Calculated properties

r2SCAN predicts that GeHfO4 (space group P6_3mc, no. 186) has an effective mass of electrons of 0.70 m₀. PBE gives SrLaZnSbO6 (space group F-43m) an effective mass of electrons of 0.26 m₀. PBEsol gives Al2AsSb (space group P3m1, no. 156) (remark: doubtful: the gap is so narrow that the bands may be inverted) an effective mass of electrons of 0.10 m₀. PBE predicts that Rb2O6BrCl (space group Cm) has an effective mass of electrons of 0.92 m₀.